Ba₂MgF₆ (Fm-3m) | DFT-HSE06 | calculated least direct gap: 8.72 eV
ordered Sn₀.₅Ge₀.₅Se (Cm) | rev-vdW-DF2 | density: 5.74 g/cm³ | energy above competing phases: 13 meV/atom
NaAgI2 (Pmn21) | DFT-r2SCAN | calculated band gap: 2.67 eV
Zr2CuSb3 (P-4m2) | r2SCAN+rVV10 | width of the hyperbolic range of photon energy: 0.05 eV | chroma C*: 2 | lightness L*: 71 | redness a*: 2 | yellowness b*: 0.00 | least plasma energy over polarisations: 1.84 eV